First-principles data

crystal	system	method	remark	total electron impact ionisation cross-section at 10 eV [Å²]	total electron impact ionisation cross-section at 12 eV [Å²]	total electron impact ionisation cross-section at 15 eV [Å²]	total electron impact ionisation cross-section at 20 eV [Å²]	total electron impact ionisation cross-section at 30 eV [Å²]	total electron impact ionisation cross-section at 50 eV [Å²]
gaseous iPrNH2	name: isopropylamine	binary-encounter-Bethe (BEB) theory on G0W0 levels//ωB97X-D3(BJ)	not checked against measurements	0.0476	0.296	1.33	3.89	7.78	11.0